amorphous In-Ga-Zn oxide (In:Ga:Zn = 1:2:1), O atom (bonded to 2 Ga and 1 Zn; 3.61 Å from the defect) at interstitial H (charge +1; as a hydroxyl; nearest metals Ga at 2.4 Å, Ga at 2.4 Å, Ga at 2.7 Å, Ga at 2.8 Å and Ga at 3.2 Å) by DFT-r2SCAN (remark: not checked against measurements; a learned potential made the glass; includes a lasting rearrangement of the glass; without the cell's charged background, about 0.2 eV higher per unit of positive charge; with the core hole its sign may differ) => initial-state O 1s core-level binding energy shift relative to the O average in the defect-free film -0.11 eV, initial-state O 1s core-level binding energy shift relative to the same atom in the defect-free structure -0.21 eV
bare Mo(110), surface Mo atom (bonded to 10 Mo, and to 2 C and Mo of the adsorbate; 0.1 Å above the adsorbate-free surface's top heavy atom) beside the adsorbed product of the step Mo(CO)6 → Mo(CO)5* + CO*, coverage 0.89 per nm² by r2SCAN ΔSCF on r2SCAN+rVV10 geometries (remark: its lab check passed, but had no case like this; the product may have lower forms) => E_B(Mo 3d5/2) (E_F = 0, calibrated to one experimental line) 227.87 eV, binding energy offset of the molybdenum 3d5/2 photoemission peak from the substrate's own peak -0.03 eV, initial-state contribution to the substrate-referenced molybdenum 3d5/2 binding-energy shift -0.02 eV, final-state contribution to the Mo 3d5/2 core-level shift relative to the substrate peak -0.01 eV